First-principles data

Crystal, Symmetry, Functional, Compression modulus [GPa]
Sc₂TeS₂, No. 71, r2SCAN+rVV10, 57
LiPt₅Cu₂Zn₂H₂, No. 123, DFT (PBEsol), 181
MgGaSiAs₃, No. 17, r2SCAN+rVV10, 69
Ti₂TaWC₄, No. 166, r2SCAN meta-GGA, 310
Fe₇Ga₅Al₁₉, No. 146, r2SCAN meta-GGA, 134
MgCdSi₂As₄, No. 82, r2SCAN meta-GGA, 67
CdZn₂I₆, No. 7, r2SCAN+rVV10, 9
CaYTe₂, No. 227, r2SCAN meta-GGA, 52
CaFeScO₄, No. 11, r2SCAN+U, 167
LuOF, No. 216, r2SCAN meta-GGA, 170
Cs₂Na₂Se, No. 166, DFT (PBEsol), 8
KCuO, No. 63, r2SCAN meta-GGA, 29